r2SCAN+rVV10 predicts that MgGa₂Sb₂Te [No. 44] has a volume per atom of 30.3 Å³/atom.

HSE06 gives KSr₇As₃Te₃ [No. 146] a theoretical minimum direct band gap of 2.43 eV and a theoretical electronic band gap Eg with SOC included of 2.30 eV.